Computed values

rev-vdW-DF2 gives PtMoTe₄ (#187) (+1% (0001) biaxial strain) (remark: doubtful) an E_strained − E_unstrained of 0.953 meV/atom.

MACE-MPA-0 (machine-learned potential) predicts that Ca₂CrO₄ (#139) (+3% (001) biaxial strain) has an E_strained − E_unstrained of 13.01 meV/atom and a direction-averaged in-plane stress σip (positive for tension) of 5.377 GPa.

PBEsol predicts that KLaRu₂O₆ (#121) (ε_biax = +1.5% in the (001) plane, all other strains zero) (remark: doubtful) has an E_strained − E_unstrained of 6.259 meV/atom and a direction-averaged in-plane stress σip (positive for tension) of 5.694 GPa.

PBE gives ordered In₀.₆Al₀.₄As₀.₄Sb₀.₆ (#44) (uniaxial [001] strain of -3%, laterally clamped) an E_strained − E_unstrained of 6.000 meV/atom and a uniaxial normal stress (compression negative) of -2.085 GPa.

PBE+D3(BJ) gives ordered Mg₀.₅Zn₀.₅O (#31) (ε_biax = +1% in the (001) plane, all other strains zero) an E_strained − E_unstrained of 2.134 meV/atom and a direction-averaged in-plane stress σip (positive for tension) of 2.611 GPa.

PBEsol gives ordered Ba₀.₅Sr₀.₅TiO₃ (#225) (+1.2% (001) biaxial strain) an E_strained − E_unstrained of 3.789 meV/atom and a direction-averaged in-plane stress σip (positive for tension) of 4.150 GPa.

PBEsol gives ordered Ga₀.₅Al₀.₅P₀.₅As₀.₅ (#25) (ε_biax = +1% in the (001) plane, all other strains zero) an E_strained − E_unstrained of 2.223 meV/atom and a direction-averaged in-plane stress σip (positive for tension) of 1.701 GPa.

PBE+D3(BJ) predicts that kesterite-type copper zinc tin selenide (-2.25% (001) biaxial strain) has an E_strained − E_unstrained of 4.637 meV/atom and a direction-averaged in-plane stress σip (positive for tension) of -1.442 GPa.

PBE+D4 gives aluminium nitride (#225) (-1.6% (111) biaxial strain) an E_strained − E_unstrained of 9.944 meV/atom and a direction-averaged in-plane stress σip (positive for tension) of -12.60 GPa.

MACE-MPA-0 (machine-learned potential) predicts that wurtzite GaN (P63mc) (+1.5% biaxial strain in the (0001) plane) has an E_strained − E_unstrained of 6.310 meV/atom and a direction-averaged in-plane stress σip (positive for tension) of 5.634 GPa.

PBEsol gives Ga₃Al₃P₄As₂ (#25) (uniaxially strained by +2% along [010]) an E_strained − E_unstrained of 3.088 meV/atom and a uniaxial normal stress (compression negative) of 2.306 GPa.

SevenNet-l3i5 (machine-learned potential) gives antifluorite dilithium sulfide (#225) (+3.6% (110) biaxial strain) an E_strained − E_unstrained of 9.922 meV/atom and a direction-averaged in-plane stress σip (positive for tension) of 2.641 GPa.

MACE-MPA-0 (machine-learned potential) gives defect chalcopyrite HgAl₂Se₄ (#82) (-1.5% (110) biaxial strain) an E_strained − E_unstrained of 2.774 meV/atom and a direction-averaged in-plane stress σip (positive for tension) of -1.102 GPa.

MACE-MPA-0+D3(BJ) (machine-learned potential) predicts that ordered GaP₀.₅As₀.₅ (#156) (+1.6% (0001) biaxial strain) has an E_strained − E_unstrained of 5.789 meV/atom and a direction-averaged in-plane stress σip (positive for tension) of 2.622 GPa.

GFN1-xTB (tight binding) predicts that SnSi7 (P-43m) (-0.5% biaxial strain in the (001) plane) has an E_strained − E_unstrained of 0.432 meV/atom and a direction-averaged in-plane stress σip (positive for tension) of -0.608 GPa.

MACE-MPA-0 (machine-learned potential) predicts that MnGeS₂ (#12) (-1% (001) biaxial strain) has an E_strained − E_unstrained of 0.823 meV/atom and a direction-averaged in-plane stress σip (positive for tension) of -0.701 GPa.